Computed values

According to DFT (r2SCAN), Y diffusion along the coincidence interface of Rh(111) with Al-terminated α-Al<sub>2</sub>O<sub>3</sub>(0001) (commensurate 3:1 interface supercell, rotated 30°, Al<sub>2</sub>O<sub>3</sub> strained -2.2%/-2.2%) (remark: this method missed its lab check; an idealized interface; the cell's two interfaces act on each other across the thin layer) has an E<sub>m</sub> of the Y–vacancy complex on Rh sites, ∥ [-101] of 2.27 eV and an E<sub>m</sub> of the Y–vacancy complex on Rh sites, ∥ [1-21] of 2.27 eV.